When gaseous Ni(PF3)2 (name: bis(trifluorophosphine)nickel) is calculated with binary-encounter-Bethe (BEB) theory on Hartree-Fock orbitals with an ωB97M-V threshold (remark: not checked against measurements; its ionization threshold is unsure; Hartree-Fock's electronic state may differ from DFT's), the total electron-impact ionization cross section at 10 eV is 0.118 Å², the total electron-impact ionization cross section at 12 eV is 0.359 Å², the total electron-impact ionization cross section at 15 eV is 0.884 Å², the total electron-impact ionization cross section at 20 eV is 2.03 Å², the total electron-impact ionization cross section at 30 eV is 5.67 Å² and the total electron-impact ionization cross section at 50 eV is 10.1 Å².

When an O atom (bonded to 3 Al at 1.77 to 2.07 Å; 1.7 Å from the defect's centre; 3.1 Å into the amorphous Al2O3 from the electrode's outer plane) at an O vacancy (3.9 Å into the amorphous Al2O3 from the electrode's outer plane) in a stack of a-Al2O3 between two Mo(110) contacts (6.2 extra O/nm²) is calculated with r2SCAN ΔSCF (remark: atoms' shifts narrowly missed their lab check; one small model of the interface; the stack has a lower, rebuilt form; includes a wider rearrangement of the stack), the core-level O 1s binding-energy shift (relative to the same atom without the defect) is 1.31 eV.

We ran ωB97M-V//ωB97X-D3(BJ) on the splitting of a free [GaBr3]2 molecule into two separate GaBr3 monomers (remark: not checked against measurements) and found that its bond dissociation energy at 0 K is 0.90 eV.

When wurtzite-type GaN with scandium substituted on 50% of the cation sites (single-domain (0001) epitaxial film, -1% biaxial strain, alloy modeled by one Ga24Sc24N48 SQS) is calculated with DFT-PBEsol (remark: not checked against measurements), the piezoelectric constant e33 is 2.23 C/m², the piezoelectric constant e31 is -0.62 C/m², the piezoelectric constant e15 is -0.24 C/m² and the piezoelectric constant e31,f of a clamped film is -2.35 C/m².

When Fe_i in Ge (defect charge +1, spin moment 3 μB, concentration 1·10²⁰ cm⁻³, neglecting scattering by free electrons and holes) is calculated with HSE06 (partly with r2SCAN force constants) + T-matrix and Boltzmann transport (remark: the same calculation in r2SCAN missed its lab check on dopants that give free carriers; leaves out scattering by the defect's spin or reorientation; rough, as its electronic state depends on the k-points; rough, as an atom is too loosely held to be harmonic), the lattice thermal conductivity at 300 K (free paths limited by boundaries to 20 nm) is 7.00 W/(m K), the lattice thermal conductivity at 300 K (free paths limited by boundaries to 100 nm) is 13.4 W/(m K) and the lattice thermal conductivity at 300 K (free paths limited by boundaries to 1000 nm) is 21.3 W/(m K).

We ran ωB97M-V//ωB97X-D3(BJ) (ωB97X-V for some structures) on the vapor-phase ligand metathesis of MoOCl4 with Zn(C2H5)2 giving MoO(C2H5)Cl3 and Zn(C2H5)Cl (remark: not checked against measurements) and found that its activation enthalpy at 298 K (from separated reactants, singlet path) is -19.9 kJ/mol.

We ran r2SCAN ΔSCF on r2SCAN+rVV10 geometries on a C atom (in C10H10Ni; bonded to H, 2 C and Ni; one of 8 alike) of reacted NiCp2 (inserted into a surface Si-Si bond) on Si(100)-(2×1) with two H atoms per dimer, one at each end (coverage 0.85 × 10¹⁴ cm⁻²) (remark: its lab check passed, but had no case like this; other products may be lower) and found that its core-level C 1s binding energy (from the vacuum level of the adsorbate-free surface, calibrated to one measured line) is 289.23 eV.

We ran hybrid DFT (HSE06) on Ga_Hf defect near the interface between amorphous HfO2 and the amorphous InGaZn4O7 beneath it (z = 3.8 Å into a-HfO2 (z = 0 at interface 1), bonding neighbors: 7 O) (remark: one site in one model; a metastable level; includes a wider rearrangement of the stack; not converged with the cell's size; its depth differs with its charge; this method missed its lab check) and found that its transition level above valence band of amorphous HfO2 (0/-1) is 1.01 eV and its transition level below conduction band of amorphous HfO2 (0/-1) is 4.55 eV.